First-principles data

## vacuum-separated ZrO₂ (001) slab containing 6 cation planes and constructed from the antipolar orthorhombic structure (space group Pbca), indexed on a 10.1 × 5.3 × 5.1 Å cell, bare, doped with 1 Al for Zr and 1 interstitial H per 53 Å² cell, dopants in the second cation layer
one-shot HSE06 on r2SCAN+rVV10 orbitals and geometries results
remark: the same calculation in r2SCAN+rVV10 missed its lab check; includes a lasting rearrangement of the host; includes a lasting rearrangement of the host with the dopants in the middle; includes a rearrangement of a face with the dopants in the middle
Al segregation energy ΔE_seg (mid-film reference, negative when energetically preferred): -1.234 eV per Al

## polar o-phase (Pca21) HfO₂ (001) film with 6 layers of metal ions and vacuum on both sides, polar axis c, 1×2 cell, with 2 × (OH⁻ added on the positive face and H⁺ added on the negative face), doped with 1 Al for Hf and 1 F for O per 52 Å² cell, dopants in the outermost cation layer at the polarization's positive face
LDA on r2SCAN+rVV10 geometries results
remark: the same calculation in r2SCAN+rVV10 missed its lab check; includes a rearrangement of a face with the dopants in the middle
Al segregation energy ΔE_seg (mid-film reference, negative when energetically preferred): -0.847 eV per Al